First-principles data

r2SCAN+rVV10 run on As2Se3 with an amorphous structure, reaction Se-Se + HCl → Se-Cl + H-Se of one molecule with one Se-Se bond, at one 2.35 Å bond picked for a low transition state and for a low product, with the attacked Se bonded to 1 Se and 1 As, and the leaving Se to 1 Se and 1 As at an angle of 92° to the bond, before the molecule comes (remark: a learned potential made the glass) finished: net atomic charge on the attacked Se (Bader) = -0.18 e, net atomic charge of the leaving Se from Bader analysis = -0.17 e